DFT (LDA) gives the As2CrSc (11-20) surface (space group R-3m) (3.8 Å film) a magnetic moment of 0.72 μB per atom. r2SCAN+SOC predicts that the Be2Se5Zn3 (11-20) surface (space group R3m) (3.8 Å film) (remark: doubtful: it includes the strain energy of another functional's geometry) has a surface energy of 0.31 J/m^2.